Simulation summary

otherwise H-covered Si(110), reaction Si3H8(g) → SiH(SiH3)2* + H* (dissociative adsorption) at two bonded surface atoms (bare Si and bare Si), 1.25 nm² cell | r2SCAN+rVV10 | TS distance between the two Si atoms that become bonded: 2.91 angstrom | transition-state interatomic distance of the H–Si bond made in the reaction: 1.61 angstrom | TS bond length of the Si–H bond that is cleaved: 1.75 angstrom | lower bound on ν‡ (imaginary mode, absolute value): 126 cm-1